First-principles data

formula  space group  system  theory  remark  result
CoSn4  Ccce  -  PBEsol+DMFT  -  maximum PM-phase persistent d-shell moment 0.186 μB; max. d-shell μ_inst 1.356 μB; QP mass enhancement 1.202
CsAuClF2  C2/m  -  r2SCAN+SOC  -  calculated direct band gap 1.480 eV
tetragonal Al2Rh3Mo  P4/mmm, no. 123  -  hybrid DFT (HSE06)  doubtful: it includes the strain energy of another functional's geometry  E_f -0.95 eV atom⁻¹
MgMo4Ir5  P4/mmm  (110) surface, 7.8 Å film  SOGGA  -  vacuum work function 4.69 eV
Li4Sr3Si2N6  C2/m  neutral Si vacancy, 45-atom cell, from the pure elements  DFT (PBEsol)  -  ΔE_f 9.79 eV
CsHO  Pnma  (100) surface, 8.8 Å film  hybrid DFT (HSE06)  -  valence band maximum below the vacuum level 4.58 eV
monoclinic CuMgKS2  P2/c, no. 13  -  DFT (LDA)  -  calculated largest eigenvalue gap in the neighborhood of the Fermi level 2.418 eV; calculated electronic gap between occupied and empty levels 2.418 eV
TaNb2MoGe8  Pm  neutral Ta interstitial, 24-atom cell  optB88-vdW  -  electronic DOS in a window of about ±0.4 eV centered on the Fermi energy 0.257 states/eV per atom
Mg3La3Cu3As5P  P31m  -  WC  doubtful: it includes the strain energy of another functional's geometry  E_f -0.82 eV atom⁻¹
tetragonal ZnCu2GeTe4  I-4, no. 82  substitutional In on the Cu site (In_Cu) (site 1 of 2), 1 in 10  hybrid DFT (HSE06)  doubtful: it includes the strain energy of another functional's geometry  energy of substitution 1.05 eV
tetragonal SnIn2CuAu2  P-4m2, no. 115  substitutional Cd on the In site (Cd_In) (4-fold site), 1 in 8  DFT (r2SCAN)  -  energy of substitution 0.29 eV
ZrTi2MoZn2  Cmmm  -  r2SCAN+SOC  -  E_f -0.18 eV atom⁻¹